KZnAs [P63/mmc]
functional: HSE06 hybrid DFT
magnetic moment: 0.0 Bohr magnetons per atom